DFT results

r²SCAN predicts that a chlorine dopant on an oxygen site (ClO) (next to 2 Mn and 1 Pd) in a sheet of MnO4Pd (1 in 24) (remark: not the ground state; doubtful) has an ionization potential of 6.44 eV. GGA-PBEsol gives a neutral vacant hafnium site (VHf) (site 2 of 3) in a sheet of Hf3S5Se3Ti (36-atom cell) (remark: doubtful) an ionization potential of 5.71 eV.